DFT results

Calculations on Sn-doped, O-deficient polar orthorhombic Pca2_1 HfO2 with Sn on 6.25% of cation sites and uncompensated vacancies on 1.56% of O sites (stress-free boundary conditions, one quasirandom Hf30Sn2O63 simulation cell, whole-cell polarization switching that swaps polar and spacer layers) with LDA (remark: not checked against measurements) yield a polarisation switching barrier of 119.6 meV per formula unit, an energy of the polarization-reversed state with respect to the starting state, for a fixed dopant arrangement of 20.5 meV per formula unit and a switched charge density along c divided by two (P_s) of 53.8 μC/cm².